DFT results

CoThCl6 (C2/c, No. 15) was studied in r2SCAN+U+rVV10, where its mass per unit volume equals 4.19 g/cm3 and its E_compound − E_competing phases equals 24 meV per atom.

Within r²SCAN, Cu5AlO4 (P4/mmm, No. 123) is found to have a mass per unit volume of 6.30 g/cm3, an E_compound − E_competing phases of 311 meV per atom, a cohesive energy (E_coh) of 4.36 eV/atom and a DOS at the Fermi level of 0.31 per eV per atom.

Cr6Ga2GeCN2 (R-3m) was studied in r²SCAN, where its mass per unit volume equals 6.48 g/cm3, its E_compound − E_competing phases equals 91 meV per atom, its cohesive energy (E_coh) equals 4.23 eV/atom and its DOS at the Fermi level equals 0.45 per eV per atom.

Within r²SCAN, Cu6In (P63/m, No. 176) is found to have a mass per unit volume of 9.20 g/cm3, an E_compound − E_competing phases of 41 meV per atom, a cohesive energy (E_coh) of 3.66 eV/atom and a DOS at the Fermi level of 0.26 per eV per atom.